| Crystal | System | Method | Remark | Result |
|---|---|---|---|---|
| a-TeO2 | reaction Te-O + NH3 → Te-NH2 + H-O of one molecule with one Te-O bond, attack on Te bonded to 4 O, cleaving one typical 2.03 Å bond to O that bridges 2 Te at 123° | transition-state theory on r²SCAN+rVV10 | not checked against measurements; a learned potential made the glass; other bonds change too; includes the molecule's move from another atom, where it may react more easily; the attacked bond doesn't fully break; no tunnelling or back reaction | log10 of the pre-exponential factor in s⁻¹ at 25 °C, including the zero-point contribution 14.4; log10(k/s⁻¹) at 400 °C, with the molecule already next to the bond -4.6; log10 of the pre-exponential factor in s⁻¹ at 400 °C, including the zero-point contribution 13.3; log10(k/s⁻¹) at 900 °C, with the molecule already next to the bond 2.7; log10 of the pre-exponential factor in s⁻¹ at 900 °C, including the zero-point contribution 13.0 |
| β-Si3N4(0001) with 6.0 OH and 6.0 NH per nm² | Zr atom (in C12H33N4Zr; bonded to 4 N, and to O of the surface) of reacted Zr(NEtMe)4 (turned into C12H33N4Zr (with H from the slab, on O)), coverage 0.67 per nm² | PBEsol ΔSCF on r²SCAN+rVV10 geometries | its lab check passed, but had no case like this; the surface is metastable, as it has a lower form; its calibration, in a metal, may not carry over; other products may be lower; less sure for a transition metal in a compound | BE(Zr 3d5/2) relative to E_vac of the surface prior to adsorption (single-line experimental calibration) 185.36 eV |